Calculated properties

Compound & Symmetry & System & Functional & Remark & Result \\
\hline
trigonal Cd1 Mg2 O3 & P$\bar{3}$m1 & - & DFT-HSE06 & - & ε$_{inf}$ 3.63; minimum optical phonon frequency at q = 0 129 cm-1; highest Γ-point phonon frequency including LO–TO splitting 653 cm-1 \\
(0 1 1) orthorhombic Cu2 Ge1 S2 Te1 surface & Imm2 & - & DFT-r2SCAN & - & specific surface energy 0.36 J m⁻² \\
double perovskite La$_2$ZnTiO$_6$ & - & temperature: 300 & Boltzmann equation in the hybrid HSE06 & - & average lattice thermal conductivity at 300 K from the Boltzmann transport equation (HSE06) 3.12 W/mK; HSE06 Boltzmann-transport lattice thermal conductivity κ$_l$ along the poorest-conducting direction at 300 K 2.64 W/mK; anisotropy factor κ$_{lat}$(max)/κ$_{lat}$(min) at T = 300 K from the BTE with the HSE06 hybrid functional 1.34; mean relative phonon linewidth at 300 K (BTE, HSE06) 3.88 %; coherence fraction κ$_C$/κ$_L$ at 300 K (HSE06, BTE) 16.41 % \\
Ba4ZrRu3O12 & R-3m & (01-15) surface & DFT-r2SCAN & may be polar & specific surface energy 1.15 J m⁻² \\